Within a mean-field microkinetic model on optB88-vdW//rev-vdW-DF2 (worse than guessing on published processes), thermal ALD of Ru on Ru(0001) from Ru(dmpd)2, then N2H4 (doses: 10 Pa for 2 s then 100 Pa for 10 s, with 5 s purges, dmpd: 2,4-dimethylpentadienyl) (remark: this model missed its lab check; the model has no sink for the precursor's carbon, so any that stays limits growth; no growth of Ru, with solid C favoured; that may be false, as this functional puts deposition too far uphill) is found to have a net Ru GPC at 100 °C of 0.00 atoms/nm² and a net Ru GPC at 200 °C of 0.00 atoms/nm².